Computed values

We ran r²SCAN+rVV10 on AuYTl2S3 in C2/c and found that its magnetization M is 0.0 μB/atom.